Calculations on Sm2Ni2In (Cmmm) with r2SCAN yield a Sm 5d electron count per atom (filled states) of 2.3, a barycentre of the filled part of the Sm 5d band referenced to the Fermi energy of -2.19 eV, a Ni 3d electron count per atom (filled states) of 8.9, a barycentre of the filled part of the Ni 3d band referenced to the Fermi energy of -1.85 eV, an In 5s electron count per atom (filled states) of 1.2 and a barycentre of the filled part of the In 5s band referenced to the Fermi energy of -5.61 eV.

With r2SCAN, we obtain for BiZr2O2 (I4/mmm) a spectral extent of optical hyperbolicity of 0.08 eV and a mean imaginary dielectric constant ε₂ due to interband transitions at wavelengths of 800 to 2500 nm of 12.

With r2SCAN, we obtain for SrCaMgIn (F-43m) an interband part of Im ε(ω) at a photon energy of 3 eV of 5.3 and an interband part of Im ε(ω) at a photon energy of 5 eV of 2.4.

Calculations on AgHgVO4 (C2) with r2SCAN yield a main component Vzz of the EFG tensor at Ag of -7.61 ×10²¹ V/m², a quadrupole asymmetry parameter for silver of 0.42, a main component Vzz of the EFG tensor at V of 2.54 ×10²¹ V/m², a quadrupole asymmetry parameter for vanadium of 0.54, a magnitude of CQ(V) of 3.19 MHz and a highest V NQR frequency of 0.663 MHz.

Calculations on BaFeRhP2 (I-4m2) with r2SCAN yield a logarithmic volume derivative of the magnetic moment of 1.21 and a hydrostatic bulk modulus of 74.8 GPa.

With r2SCAN, we obtain for Eu3BeO5 (Pnma) an interband part of Im ε(ω) at a photon energy of 3 eV of 0.45 and an interband part of Im ε(ω) at a photon energy of 5 eV of 1.2.

With r2SCAN+U, we obtain for Sr3CaFe4O12 (Amm2) an E_form of -2.22 eV atom⁻¹.

With r2SCAN+rVV10 shifted to the HSE06 gap, we obtain for K2ReI6 (P21/c) a refractive index extrapolated to infinite wavelength of 2.23, an ε_inf of 4.98, a refractive index n (λ = 589 nm) of 2.52, a birefringence in the long-wavelength limit of 0.013, a Δn at 589 nm of 0.024 and a lowest photon energy with direct absorption coefficient α_dir ≥ 1 μm⁻¹ of 2.41 eV.

Calculations on K3LuSi2O7 (P63/mmc) with r2SCAN yield a Bader partial charge averaged over K sites of 0.85 e, a Bader partial charge averaged over Lu sites of 2.27 e, a Bader partial charge averaged over Si sites of 3.31 e and a Bader partial charge averaged over O sites of -1.63 e.

Calculations on CrRuSb6 (C2/m) with r2SCAN+rVV10 yield a N_3d(EF) of Cr in states/(eV·Cr atom) of 0.48, a N_4d(EF) of Ru in states/(eV·Ru atom) of 0.90, a N_5s(EF) of Sb in states/(eV·Sb atom) of 0.012 and a N_5p(EF) of Sb in states/(eV·Sb atom) of 0.43.

Calculations on AgScW2O8 (C2/c) with HSE06 yield a calculated band gap of 3.33 eV.

Calculations on Tutton salt Rb2Ni(SeO4)2·6H2O with r2SCAN+U yield an elastic modulus c44 of 9.3 GPa, an elastic modulus c55 of 14.8 GPa, an elastic modulus c66 of 5.9 GPa, an elastic modulus c15 of -5.4 GPa, an elastic modulus c25 of 1.3 GPa and an elastic modulus c35 of -1.7 GPa.

With r2SCAN+rVV10 shifted to the HSE06 gap, we obtain for CsYCuBr6 (P1) a calculated excess of the optical onset over the energy gap of 0.16 eV, a lowest photon energy with direct absorption coefficient α_dir ≥ 10 μm⁻¹ of 2.47 eV, an α at 589 nm (direct transitions only) of 2.1 per μm and an ideal solar conversion efficiency of a 0.5 micron thick PV cell without phonon-assisted absorption of 18.9 %.

Calculations on Ag2NiF4 (Pbam) with r2SCAN+U yield an average spin moment per Ni atom including induced moments of 2 μB.

With r2SCAN, we obtain for GdCu6 (Pnma) a total magnetic moment per atom of 0.00 Bohr magnetons per atom.

Calculations on Ti6Ni5Pt (P-1) with r2SCAN yield a Bader partial charge averaged over Ti sites of 1.32 e, a Bader partial charge averaged over Ni sites of -1.20 e and a Bader partial charge averaged over Pt sites of -1.90 e.